CCSD(T)//ωB97X-D3(BJ) run on H⁻ production by DEA to gas-phase GaH₃(PH₃) with GaH₂(PH₃) as the neutral fragment (remark: not checked against measurements) finished: thermochemical threshold E_th(0 K) = 2.73 eV
CCSD(T)//ωB97X-D3(BJ) run on gas-phase ion-pair process e⁻ + MoO₂Cl(OH) → MoO₂Cl⁺ + OH⁻ + e⁻ (remark: not checked against measurements; some of this molecule's thresholds have a large triples correction) finished: thermochemical threshold E_th(0 K) = 12.10 eV